Calculated properties

a mean-field microkinetic model on optB88-vdW//rev-vdW-DF2 (worse than guessing on published processes) gives thermal ALD of Ti5Si3 on Si/Ti-terminated Ti5Si3(0001) from Ti(CH3)2Cp2, then SiHCl3, then H2 (doses: 10 Pa for 2 s then 100 Pa for 10 s then 100 Pa for 10 s, with 5 s purges) (remark: this model missed its lab check; the model has no sink for the precursor's carbon, so any that stays limits growth; some by-products' volatility is assumed; saturation is unsure, as dense layers rebuild the surface; etching, with solid TiC favoured; that may be false, as this functional puts deposition too far uphill) a net Si growth per cycle (200 °C) of -0.12 atoms/nm² and a net Ti growth per cycle (200 °C) of -0.20 atoms/nm².
HSE06 predicts that interstitial In near the a-Al2O3/a-InGa3Zn2O8 interface (1.7 Å into the amorphous InGa3Zn2O8 from interface 1, bonded to 5 O at charge +3, bonded to 3 O + 1 Zn at charge +1, Fermi level at the VBM of amorphous InGa3Zn2O8, against tetragonal In) (remark: one site in one model; includes a wider rearrangement of the stack; not converged with the cell's size; a hybrid's energy for a metal is a doubtful reference; not checked against measurements) has a formation energy (charge +3) of -7.31 eV and a formation energy (charge +1) of -1.66 eV.
PBEsol gives the band of the rock of NH2 bonded to Si (mixed with the motion of the slab's own bonds; 7 modes per cell) at the reacting site before the step N-H* + MoF6 → N-MoF5* + HF on β-Si3N4(0001) with NH2 and NH coverages of 6.0 and 6.0 nm⁻² (A_cell = 1.5 nm²) (remark: not checked against measurements; other bonds also changed, which the equation doesn't show) an infrared intensity (per cell, field normal to the surface) of 6.4 km/mol.
r2SCAN+rVV10 gives the reaction Si-N + CH3OH → Si-OCH3 + H-N of one molecule with one Si-N bond in a-Si2N2O (at the barrier top, for a typical 1.69 Å bond whose attacked Si has 1 O and 3 N neighbours and whose leaving N has 3 Si neighbours at 90° and 156° to the bond) (remark: a learned potential made the glass; the attacked bond doesn't fully break) a Bader charge of the attacked Si of 3.14 e, a Bader charge of the leaving N of -2.18 e, a Bader charge of the molecule's O of -1.28 e and a Bader charge of the transferred H of 0.53 e.
RPBE//rev-vdW-DF2 predicts that the reaction AlH(CH3)* → AlH* + CH3* on Al-terminated NiAl(100) (remark: this method puts whole depositions too far uphill) has a reaction energy (each species adsorbed separately) of -0.18 eV.
HSE06 on r2SCAN geometries gives a Ga atom (bonded to 4 O at 1.82 to 1.90 Å) in amorphous In-Ga oxide (In:Ga = 1:2) (defect-free, quenched sample 3) (remark: such values missed their lab check; a learned potential made the glass) a quadrupole coupling C_Q of ⁷¹Ga of 11.2 MHz.
r2SCAN on HSE06 geometries predicts that Mg on Ge's site in alpha-quartz GeO2 [P3121] (charge +1, spin 3/2, about C2 symmetry, nucleus: O with 2 Ge at 1.73 to 1.75 Å, 2.68 Å from the atom with the most spin, mean of 2 alike) (remark: a lower, rearranged state exists; the ground state is unsure) has a quadrupole coupling eQVzz/h of ¹⁷O of -6.68 MHz and a net spin on the atom (in its Voronoi cell) of 0.071 electrons.
HSE06//r2SCAN+rVV10 gives the removal of one surface atom as H2O(g) on hydroxylated (111) surface of MgO bearing 13.1 bridging OH groups per nm², following uptake of 8.7 HCl molecules per nm² (A = 0.92 nm² per surface cell) (remark: not checked against measurements; a rebuilt layer, which a real surface needn't reach; an upper bound) a removal energy (at the easiest site found, with any ligands taken from the surface) of 0.82 eV.
r²SCAN gives a Zn atom (bonded to 4 O; 3.79 Å from the defect) at an O vacancy (charge +2; the missing O was bonded to 2 In and 2 Zn; nearest metals Zn at 2.3 Å, In at 2.3 Å, In at 2.4 Å, Zn at 2.9 Å and Zn at 3.2 Å) in amorphous mixed oxide of indium, gallium and zinc in the atomic proportions 1:1:2 (remark: not checked against measurements; a learned potential made the glass; includes a lasting rearrangement of the glass; without the cell's charged background, about 0.2 eV higher per unit of positive charge; with the core hole its sign may differ) an initial-state Zn 1s binding-energy shift (relative to its element's mean in the defect-free film) of 0.15 eV and an initial-state Zn 1s binding-energy shift (relative to the same atom without the defect) of 0.28 eV.
optB88-vdW on rev-vdW-DF2 geometries gives an ordered monolayer of the carboxylic acid C7HF5O2 (R-COOH → RCOO* + H*, R = pentafluorophenyl, H* on a surface anion) on bare α-Al2O3(0001) (remark: not checked against measurements; a small difference, which magnifies errors; at one density or more, a surface atom has sunk, which raises the work function, and another form may be as low) a reaction energy per added molecule (on going from 2.04 to 2.56 per nm², negative if favourable) of -1.8 eV.
r2SCAN on r2SCAN+rVV10 geometries predicts that a C atom (in C2H5; bonded to 2 H and C, and to Pt of the surface; one of 2 alike) of reacted GaEt3 (split into C2H5Ga (on Pt) and 2 × C2H5 (on Pt)) on pristine Pt(111) (adsorption density 0.94 nm⁻²) (remark: other products may be lower) has a Bader charge of C (ground state) of -0.05 e, a Bader charge of C (with the core hole, counting its charge) of -1.03 e and an adsorbate's gain of Bader electrons with the core hole (which overstates the charge transfer) of 0.83.
harmonic transition-state theory on RPBE//rev-vdW-DF2 gives the reaction Al(CH3)2Cl* → Al(CH3)Cl* + CH3* on Al-terminated γ-TiAl(110) precovered with 8.8 CH3 per nm² (lateral cell area: 1.37 nm²) (remark: the layer has a lower arrangement that the search missed; the barrier may be too high, as the path starts above the reactants' lowest state; the saddle has no imaginary mode on a rigid slab; the surface itself rearranges; counts from the reactant's rearranged layer; the top may be too high, as its layer is in a higher form than the reactant's; the search may have missed a lower arrangement of the layer; may include a further rebuilding of the surface; the layer is metastable; any barrier to entering the layer is left out; DFT didn't follow the whole path; may be too fast, as any rise to the separated fragments isn't counted) a log10 of the reaction probability per collision from the gas (300 °C, if the layer doesn't block it) of -25.0.
r2SCAN+rVV10 predicts that the band of the Si-O stretch of OH bonded to Si (mixed with the bend of OH bonded to Si; motion of the slab's own bonds; 6 modes per cell) at the reacting site after the step Hf-O-H* + TiCl4 → Hf-O-TiCl3* + HCl (earlier: HfCl4 binds at O-H and loses Cl as HCl, then H2O replaces the grafted group's Cl with OH, releasing HCl (three times)) on Q³ α-cristobalite SiO2(101) surface (4.9 SiOH nm⁻²) (A_cell = 1.6 nm²) (remark: such values missed their lab check in r2SCAN+rVV10; the product may have lower forms) has a harmonic wavenumber (intensity-weighted mean) of 945 cm-1 and a harmonic wavenumber with D in place of H of 921 cm-1.
r²SCAN predicts that Al_i in zinc oxide (ZnO) (charge state +3) (remark: rough, as an atom is too loosely held to be harmonic; its structure depends on the supercell's size) has an on-site force constant of Al (softest direction) of 22.0 eV/Å², an on-site force constant of Al (intermediate direction) of 23.6 eV/Å² and an on-site force constant of Al (stiffest direction) of 33.8 eV/Å².
r²SCAN predicts that an O atom (bonded to 1 In, 2 Ga and 1 Zn; 2.57 Å from the defect) at an O vacancy (charge 0; the missing O was bonded to 1 In, 2 Ga and 1 Zn; nearest metals Ga at 1.5 Å, Zn at 1.7 Å, Ga at 2.3 Å, In at 2.3 Å and Ga at 3.5 Å) in amorphous mixed oxide of indium, gallium and zinc in the atomic proportions 1:4:1 (remark: not checked against measurements; a learned potential made the glass; with the core hole its sign may differ) has an initial-state O 1s binding-energy shift (relative to its element's mean in the defect-free film) of 0.30 eV and an initial-state O 1s binding-energy shift (relative to the same atom without the defect) of 0.24 eV.
ωB97X-D3(BJ) predicts that the entrance-channel complex of the gas-phase HfFI3 + HF → HfF2I2 + HI protolysis (multiplicity = 1) has a H-I distance (bond that the reaction forms) of 2.52 Å and a H-I Mayer bond order (bond that the reaction forms) of 0.09.
RPBE//rev-vdW-DF2 gives atomic H adsorbed on Co/Si-terminated CoSi(100) precovered with 3.2 Me-amd per nm² (1.56 nm² cell, Me-amd: N,N'-dimethylacetamidinate) (remark: the same calculation in rev-vdW-DF2 missed its lab check on clean surfaces; the layer rearranges into a lower form than its reference) a formation energy (against H2(g)) of -0.17 eV.
TASK predicts that a substitutional Mg at the Ga dangling-bond site (three N neighbours) near the interface between Si3N4 and the polar faces of Al0.25Ga0.75N (in Al0.25Ga0.75N, 0.6 Å from the metal-polar Al0.25Ga0.75N(0001)/Si3N4 interface (no. 1)) (remark: one site in one model; a metastable level in HSE06; the same calculation in HSE06 missed its lab check) has a transition level above valence band of Al0.25Ga0.75N (0/-1) of 3.34 eV.
rev-vdW-DF2 gives the reaction HfCpCl3(g) + SiH3CH3(g) → HfSi(s) + 8/7 CpH(g) + 2/7 CH4(g) + 3 HCl(g) (remark: this method missed its lab check, putting depositions too far uphill) an electronic reaction energy of 4.35 eV, a reaction free energy with each gas at 1 bar (200 °C) of 2.87 eV, a reaction free energy with each gas at 1 bar (300 °C) of 2.59 eV and a reaction free energy with each gas at 1 bar (400 °C) of 2.30 eV.
HSE06 gives an In dangling bond (backed by two As and one O) near the interface of Al2O3 on In-terminated InAs(001) (0.7 Å into the InAs from interface 2, the lower cation-terminated (001) face of InAs against Al2O3, total charge +1, reaction: In-H → bare In + H in a nearby bond) (remark: one path at one site in one model; the atom ends bonded to another, not bare; may include a change elsewhere in the stack; not checked against measurements) a reverse barrier of 1.08 eV.
r2SCAN+rVV10 predicts that antipolar orthorhombic (Pbca) HfO2 with La on 6.25% of the cation sites and compensating vacancies on 1.56% of the O sites (clamped to the polar phase's (111) plane at 0% biaxial strain, in its own lowest orientation, one quasi-random Hf30La2O63 cell) (remark: not checked against measurements) has a shortest edge of the pseudocubic cell of 5.022 Å, a middle edge of the pseudocubic cell of 5.087 Å and a longest edge of the pseudocubic cell of 5.253 Å.
one-shot HSE06 on r2SCAN+rVV10 orbitals and geometries gives a slab model of the monoclinic Hf0.5Zr0.5O2 (-111) surface (P21/c, free-standing, 6 cation layers) (alternating Hf/Zr cation planes, unpassivated, 2 In_Hf + 1 V_O per 44 Å² surface cell, dopants in the subsurface (second) cation layer) (remark: not checked against measurements; includes a move of the O vacancy to the surface; the k-mesh can miss a band edge) an ionisation energy (face near the dopants) of 6.82 eV, an ionisation energy (far face) of 7.58 eV, an electron affinity (face near the dopants) of 2.40 eV, an electron affinity (far face) of 3.15 eV and a calculated band gap (counting any surface states) of 4.42 eV.
r2SCAN+rVV10 predicts that a C atom (in C8H20N2OTa; bonded to 2 H, N and C; one of 2 alike) of the adsorbed product of the step O-Ta(NtBu)(NEt2)2* + H2O → O-Ta(NtBu)(NEt2)(OH)* + HNEt2 (earlier: Ta(NtBu)(NEt2)3 binds at O-H and loses NEt2 as HNEt2) on hydroxylated monoclinic HfO2(-111), with 2.3 terminal OH and 2.3 bridging OH per nm² (coverage 0.76 per nm²) (remark: the product may have lower forms) has a shortest bond length C-H of 1.09 Å, a longest bond length C-H of 1.10 Å, a bond length C-N of 1.47 Å, a bond length C-C of 1.52 Å and a height above the adsorbate-free surface's top heavy atom of 3.1 Å.
r²SCAN predicts that an O atom (bonded to 3 In; 3.77 Å from the defect) at an O vacancy (charge +2; the missing O was bonded to 3 In; nearest metals In at 1.9 Å, In at 2.2 Å, In at 2.5 Å, In at 3.0 Å and In at 3.2 Å) in amorphous In-Zn-O with In:Zn = 2:1 (remark: not checked against measurements; a learned potential made the glass; without the cell's charged background, about 0.2 eV higher per unit of positive charge; with the core hole its sign may differ) has an initial-state O 1s binding-energy shift (relative to its element's mean in the defect-free film) of -0.02 eV and an initial-state O 1s binding-energy shift (relative to the same atom without the defect) of -0.15 eV.
PBEsol gives diffusive transport of silver in the bulk of copper (remark: the same calculation in r2SCAN missed its lab check) a migration barrier of the pair of substitutional Ag and a vacancy on Cu sites of 0.81 eV.
PBE0-D3(BJ)//ωB97X-D3(BJ) predicts that the reaction of WCl5F with HF to form WCl4F2 and HCl in the gas phase (remark: the same calculation in ωB97M-V missed its lab check on transition metals' reaction enthalpies) has a reaction enthalpy at 298 K of -26.4 kJ/mol.
HSE06 gives a Si vacancy near the interface of HfO2/SiO2 on Si(110) (0.8 Å into the Si from interface 1, the upper (110) face of Si against SiO2, at a site bonded to 1 O + 3 Si) (remark: one site in one model; one charge is only metastable; includes a wider rearrangement of the stack; the carrier is trapped on other atoms nearby; this method missed its lab check) a transition level above valence band of Si (0/-1) of 1.32 eV, a transition level below conduction band of Si (0/-1) of -0.19 eV, a transition level above valence band of amorphous SiO2 (0/-1) of 4.85 eV, a transition level below conduction band of amorphous SiO2 (0/-1) of 2.62 eV, a transition level above valence band of amorphous HfO2 (0/-1) of 4.17 eV and a transition level below conduction band of amorphous HfO2 (0/-1) of 1.38 eV.
rev-vdW-DF2 gives an ordered monolayer of the carboxylic acid C9H18O2 (R-COOH → RCOO* + H*, R = octyl, H* on a surface anion) on uncoated rutile-phase TiO2(110) (3.49 molecules/nm², 2 per cell) (remark: sensitive to the slab's thickness) a number of gauche bonds in the tails of 0 per cell, a mean number of bonds to the surface of 1.5 per molecule and a mean bond length from the molecule's O to the surface's Ti of 2.07 Å.
ωB97X-D3(BJ) gives the reactant complex of the gas-phase protolysis WHCp2I + HI → WCp2I2 + H2 (multiplicity = 1) an entropy at 298 K and 1 bar relative to the separated reactants of -138.5 J/(mol K) and a total Hirshfeld charge on the first reactant's atoms of 0.04 e.
RPBE//r2SCAN+rVV10 predicts that the etch step (*Ge)SiH(OH)2 + HF(g) → *GeH + SiHF(OH)2(g) (HF breaking the last Si-Ge back bond) on H-terminated Ge(111) (one H per surface Ge atom) (1.25 nm² slab model) (remark: r2SCAN+rVV10 missed its lab check on barriers) has an activation barrier (from the adsorbed state) of 1.37 eV, a transition-state energy (relative to the separated reactants) of 1.16 eV and a reverse barrier (from the adsorbed products) of 2.43 eV.
B3LYP-D4/C-PCM predicts that the third TS of the aqueous SiF3-OSiH3 + H3PO4 reaction (Si-O bond-breaking pathway, cluster model of SiO2) (no further explicit waters, etchant at 1 mol/L, associative path; at this point: Si-O breaks) has a Si-O distance (bond to the leaving group) of 2.387 Å and a magnitude of the imaginary frequency of 48 cm-1.
G0W0@ωB97X-D3(BJ)//ωB97X-D3(BJ) predicts that gaseous Ni(CO)3(NH3) (name: amminetricarbonylnickel) (remark: not checked against measurements) has a binding energy of occupied level 7 (counted from the highest, with levels of like energy grouped) of 17.8 eV, a binding energy of occupied level 8 (counted from the highest, with levels of like energy grouped) of 18.5 eV, a binding energy of occupied level 9 (counted from the highest, with levels of like energy grouped) of 18.7 eV, a binding energy of occupied level 10 (counted from the highest, with levels of like energy grouped) of 28.9 eV and a binding energy of occupied level 11 (counted from the highest, with levels of like energy grouped) of 34.4 eV.